[DFT-HSE06] Si dangling bond (backed by two Si and one O) with B in place of the Si near the interface of HfO2/SiO2 on Si(001), d = 0.5 Å into Si, interface 4: lower Si(001)/SiO2 (remark: one site in one model; shallow levels aren't counted): equilibrium charge state for any Fermi level position in the Si gap = 0.00 e
[HISS] interstitial O near the interface of SiO2 on Si(001) (model 2), 0.0 Å into the Si from interface 1, bonded to 2 Si at charge 0 (remark: one site in one model; shallow levels aren't counted; the defect moves or rebonds away from this site): equilibrium charge state for any Fermi level position in the Si gap = 0.00 e
[TASK] P on Si's site with added H near the interface of Al2O3 on Si(001), 3.2 Å into the Si from interface 1, the upper (001) face of Si against Al2O3 (remark: one site in one model; shallow levels aren't counted; the passivant doesn't stay bonded at the defect): equilibrium charge state for any Fermi level position in the Si gap = 0.00 e